Simulation summary

formula & symmetry & case & theory & remark & result \\
\hline
tetragonal Al8 Sc1 V4 & I4/mmm, No. 139 & neutral Sc antisite on the vanadium site ($\mathrm{Sc_{V}}$), 26-atom cell, chemical potentials of the pure elements & DFT-r2SCAN & doubtful: the cells may be in different spin or electronic states, so their differences needn't come from the stated change & energy of formation 0.51 eV \\
monoclinic Br1 Co1 Te1 & C2/m, No. 12 & 2D sheet, 5L & optPBE-vdW & - & electron affinity χ 4.68 eV \\
VCoSi & R-3m & (11-20) surface, 3.7 Å film & PBEsol+DMFT & doubtful: the result may owe much to the strain of another method's geometry & largest paramagnetic-state d-shell local moment at long times 0.711 μ_B; largest instantaneous d-shell magnetic moment 2.113 μ_B; mass enhancement m*/m 1.521 \\
rhombohedral Br6 In2 Pb1 & R3, No. 146 & neutral interstitial Cu ($\mathrm{Cu_{i}}$), periodic cell with 36 atoms & DFT-HSE06 & - & calculated widest band gap in the vicinity of the Fermi level 1.392 eV; calculated gap between the highest occupied and lowest unoccupied levels 0.844 eV; total magnetic moment per cell 1 μ_B; maximum site-projected spin moment 0.369 μ_B \\
alpha′-CoFe & - & As on the Fe site ($\mathrm{As_{Fe}}$), sublattice concentration 1/16 & DFT-PBEsol & - & electronic DOS in a window of about ±0.4 eV centered on the Fermi energy 0.906 states/eV per atom; spin polarisation in the vicinity of the Fermi level -61.39 %; total magnetic moment per cell 67.45 μ_B; maximum site-projected spin moment 2.742 μ_B \\
rhombohedral Hf2 S3 & R$\bar{3}$, No. 148 & neutral Hf vacancy ($\mathrm{V_{Hf}}$) (site 1 of 3), supercell of 30 atoms, under sulfur-rich conditions & DFT-PBEsol & doubtful: it relaxed to a cell whose proportions differ from the given one's by over 8% & energy of formation -2.41 eV \\
Ba2HgPSb & P21/m & - & DFT-r2SCAN & - & enthalpy of formation -1.03 eV atom⁻¹ \\
hexagonal Co3 Si2 Zr1 & P6/mmm, No. 191 & neutral Co vacancy ($\mathrm{V_{Co}}$), 36-atom cell, chemical potentials of the pure elements & r²SCAN+rVV10 & - & energy of formation 2.02 eV \\